First-principles data

NbVMo2 [Fm-3m]; WC (remark: doubtful: it includes the strain energy of another functional's geometry); energy of formation: -0.10 eV per atom